The reaction Hf(NMe2)4 → C8H23HfN4* + H* (by C-H scission; Hf(NMe2)4 = tetrakis(dimethylamido)hafnium) at a full inhibitor layer of phenol (bound by phenol → C6H5O* + ½ H2; 2.7 per nm²), less one molecule per cell, on clean W(110) (lateral cell area: 1.48 nm²) was studied in r²SCAN+rVV10 (remark: not checked against measurements; an unconfirmed saddle; its electronic state is in doubt), where its activation energy E<sub>a</sub> referenced to the adsorbed state equals 0.65 eV.

The reaction [C5H8N]* + Ru(EtCp)2 → EtCp* + [C5H8N]Ru(EtCp)* (Ru(EtCp)2 = bis(ethylcyclopentadienyl)ruthenium) at a full inhibitor layer of pentanenitrile (bound by BuCN → C5H8N* + ½ H2; 2.8 per nm²), less one molecule per cell, on TiN (100), bare (1.78 nm² surface unit cell, gas-phase pressure of 10 Pa) was studied in transition-state theory on r²SCAN+rVV10 (remark: not checked against measurements; from a constrained structure, not a true saddle; its electronic state is in doubt; the constraint may raise the top; with estimated vibrations), where its log10(ν / s⁻¹) of the reaction out of the adsorbed state at 250 °C equals 13.1 and its log10 of the first-order rate constant for reaction of the adsorbed species, in s⁻¹, at 250 °C equals -15.5.

The reaction N-H* + Ru(EtCp)2 → N-Ru(EtCp)* + EtCpH (Ru(EtCp)2 = bis(ethylcyclopentadienyl)ruthenium) at a full inhibitor layer of butanethiol (bound by BuSH + NH2* → C4H9S* + NH3; 3.4 per nm²), less one molecule per cell, on Si(100)-(2×1), with one NH2 and one H on each dimer, and every NH2 on the same side of the row (1.18 nm² cell, gas at 10 Pa) was studied in transition-state theory on optB88-vdW//r²SCAN+rVV10 (remark: not checked against measurements; crowded by its periodic images; with estimated vibrations), where its log10(r<sub>net</sub> / s⁻¹) per site at 150 °C, competing reactions neglected equals -28.0, its log10(r<sub>net</sub> / s⁻¹) per site at 250 °C, competing reactions neglected equals -21.8 and its log10(r<sub>net</sub> / s⁻¹) per site at 350 °C, competing reactions neglected equals -18.8.

The reaction O-H* + Mo(NMe2)4 → O-Mo(NMe2)3* + HNMe2 (Mo(NMe2)4 = tetrakis(dimethylamido)molybdenum) on a-HfO<sub>2</sub> with an OH site density of 6.7 sites/nm² (1.19 nm² surface unit cell, gas-phase pressure of 10 Pa) was studied in transition-state theory on HSE06-D3(BJ)//r²SCAN+rVV10 (remark: r2SCAN+rVV10 missed its lab check on sticking probabilities; a spin crossing wasn't calculated; a structure isn't fully relaxed; its electronic state is in doubt; one patch of a glass that a learned potential made; the path was followed in a higher electronic state), where its Arrhenius E<sub>a</sub> of the reaction from the adsorbed state at 250 °C equals 0.12 eV and its log10 of the first-order rate constant for reaction of the adsorbed species, in s⁻¹, at 250 °C equals 12.0.

The reaction Hf(NMe2)4 → Hf(NMe2)3* + NMe2* (Hf(NMe2)4 = tetrakis(dimethylamido)hafnium) on hydroxylated hexagonal La<sub>2</sub>O<sub>3</sub>(0001) (10.0 OH/nm²) (lateral cell area: 1.20 nm²) was studied in r²SCAN+rVV10 (remark: the slab has a lower form; the surface has many forms, and lower ones may exist), where its Bader charge on the reacting La atom in the transition state equals 2.12 e, its Bader charge on the reacting O atom in the transition state equals -1.33 e, its Bader charge on the reacting Hf atom in the transition state equals 2.56 e and its Bader charge on the reacting N atom in the transition state equals -1.19 e.

Within optB88-vdW//r²SCAN+rVV10, H2 adsorbed on a full inhibitor layer of pyridine (bound by pyridine → C5H4N* + ½ H2; 4.2 per nm²) on clean Pt(111) (lateral cell area: 1.67 nm²) (remark: r2SCAN+rVV10 missed its lab check on layers' densities and losses) is found to have a molecular ΔE<sub>ads</sub> (negative for binding) of -0.07 eV.

Within r²SCAN+rVV10, HfCl4 adsorbed on a full inhibitor layer of butanethiol (bound by BuSH + OH* → C4H9S* + H2O; 3.8 per nm²), less one molecule per cell, on OH-terminated disordered RuO<sub>2</sub> layer on Ru(0001) at 3.8 OH/nm², modelling native ruthenium oxide (lateral cell area: 1.57 nm²) (remark: one patch of a glass that a learned potential made; the reference layer relaxed to a lower form) is found to have a closest Cl···Ru contact, Cl of the molecule to Ru of the surface of 2.52 Å, a closest Hf···O contact, Hf of the molecule to O of the surface of 2.05 Å, a vertical distance of the precursor's Hf above the undisturbed layer's highest heavy atom of -2.1 Å and a Bader charge of the adsorbate of -0.05 e.

The reaction O-H* + RuCpEt(CO)2 → O-Ru(C5H5)(CO)2* + C2H6 (RuCpEt(CO)2 = dicarbonyl(cyclopentadienyl)(ethyl)ruthenium) at a full inhibitor layer of bis(dimethylamino)dimethylsilane (bound by SiMe2(NMe2)2 + H* → SiC4H12N* + C2H7N; 2.1 per nm²), less one molecule per cell, on a-SiO<sub>2</sub> with an OH site density of 4.1 sites/nm² (1.45 nm² surface unit cell, gas-phase pressure of 10 Pa) was studied in transition-state theory on ωB97M-V//r²SCAN+rVV10 (remark: not checked against measurements; one patch of a glass that a learned potential made; the reference layer relaxed to a lower form; the slab has a lower form; with estimated vibrations), where its log10(r<sub>net</sub> / s⁻¹) per site at 150 °C, competing reactions neglected equals -12.8, its log10(r<sub>net</sub> / s⁻¹) per site at 250 °C, competing reactions neglected equals -10.6 and its log10(r<sub>net</sub> / s⁻¹) per site at 350 °C, competing reactions neglected equals -9.1.